## the gas-phase ligand exchange Ru(C2H5)Cp(CO)2 + Si2H6 → RuHCp(CO)2 + CH3CH2SiH2SiH3
ωB97X-D3(BJ) results
d(Ru–H) of the new bond in the first product: 1.58 Å
first-product Mayer bond order for the newly created Ru–H bond: 0.82
net atomic charge of Ru in the first product by Hirshfeld partitioning: 0.26 e
d(Si–C) of the new bond in the second product: 1.88 Å
Si–C Mayer bond order in the second product (new bond): 1.07
Hirshfeld charge q(Si) at the reaction site of product 2: 0.23 e

## gaseous RuH(PF3)⁺, triplet, cation of: hydrido(trifluorophosphine)ruthenium
ωB97X-D3(BJ) results
Ru–H separation: 1.560 Å
Ru–P separation: 2.170 Å
θ(H–Ru–P): 74 deg

## gaseous RuH3⁻, singlet, anion of: ruthenium trihydride
ωB97X-D3(BJ) results
remark: a ground state's spin is unsure
distance from central Ru to ligand H: 1.613 Å
hydrogen–ruthenium–hydrogen angle: 102 deg

## gaseous RuHCl3, name: trichlorohydridoruthenium
ωB97X-D3(BJ) results
remark: a ground state's spin is unsure
Ru–H separation: 1.516 Å
distance from central Ru to ligand Cl: 2.156 Å
chlorine–ruthenium–chlorine angle: 118 deg
θ(Cl–Ru–H): 97 deg

## gas-phase ligand exchange Ru(Me-amd)2(CO)2 + AlH3 → RuH(Me-amd)(CO)2 + AlH2(Me-amd), Me-amd: N,N'-dimethylacetamidinate
ωB97X-V results
d(Ru–H) of the new bond in the first product: 1.54 Å
first-product Mayer bond order for the newly created Ru–H bond: 0.95
net atomic charge of Ru in the first product by Hirshfeld partitioning: 0.34 e

## gaseous RuH(PF3), name: hydrido(trifluorophosphine)ruthenium
ωB97X-D3(BJ) results
Ru–H separation: 1.563 Å
Ru–P separation: 2.064 Å
θ(H–Ru–P): 81 deg

## gaseous RuHF, name: fluorohydridoruthenium
ωB97X-D3(BJ) results
remark: a ground state's spin is unsure
Ru–H separation: 1.679 Å
Ru–F separation: 1.905 Å
θ(F–Ru–H): 158 deg

## gaseous RuH2(CO)4, name: tetracarbonyldihydridoruthenium
ωB97X-D3(BJ) results
distance from central Ru to ligand H: 1.628 Å
smallest ruthenium–carbon internuclear separation (central atom to ligand): 1.938 Å
maximum centre-to-ligand Ru–C distance: 1.972 Å
narrowest C–Ru–C angle: 97 deg
largest C–Ru–C bond angle: 159 deg
smallest C–Ru–H valence angle: 82 deg

## the gas-phase reaction Ru(C2H5)Cp(CO)2 + SiH(NH2)3 → RuHCp(CO)2 + Si(NH2)3(CH2CH3), second reactant: a molecular model of a hydride on nitride; surface modeled: silicon nitride
ωB97X-D3(BJ) results
d(Ru–H) of the new bond in the first product: 1.58 Å
first-product Mayer bond order for the newly created Ru–H bond: 0.82
net atomic charge of Ru in the first product by Hirshfeld partitioning: 0.26 e
d(Si–C) of the new bond in the second product: 1.87 Å
Si–C Mayer bond order in the second product (new bond): 1.07
Hirshfeld partial charge q(Si) in the second product: 0.44 e

## gas-phase ligand exchange Ru(C2H5)Cp(CO)2 + AlH(CH3)2 → RuHCp(CO)2 + Al(C2H5)(CH3)2
ωB97X-D3(BJ) results
d(Ru–H) of the new bond in the first product: 1.58 Å
first-product Mayer bond order for the newly created Ru–H bond: 0.82
net atomic charge of Ru in the first product by Hirshfeld partitioning: 0.26 e
d(Al–C) of the new bond in the second product: 1.96 Å
Al–C Mayer bond order in the second product (new bond): 1.01
Hirshfeld partial charge q(Al) in the second product: 0.58 e

## gaseous RuH2Cl2⁻, doublet, anion of: dichlorodihydridoruthenium
ωB97X-D3(BJ) results
distance from central Ru to ligand H: 1.534 Å
distance from central Ru to ligand Cl: 2.317 Å
chlorine–ruthenium–chlorine angle: 167 deg
θ(Cl–Ru–H): 95 deg
hydrogen–ruthenium–hydrogen angle: 71 deg

## gaseous RuHF⁺, quartet, cation of: fluorohydridoruthenium
ωB97X-D3(BJ) results
Ru–H separation: 1.546 Å
Ru–F separation: 1.775 Å
θ(F–Ru–H): 92 deg

## gas-phase ligand exchange Ru(Me-amd)2(CO)2 + Si2H6 → RuH(Me-amd)(CO)2 + CH3NC(CH3)N(CH3)SiH2SiH3, Me-amd: N,N'-dimethylacetamidinate
ωB97X-V results
d(Ru–H) of the new bond in the first product: 1.54 Å
first-product Mayer bond order for the newly created Ru–H bond: 0.95
net atomic charge of Ru in the first product by Hirshfeld partitioning: 0.34 e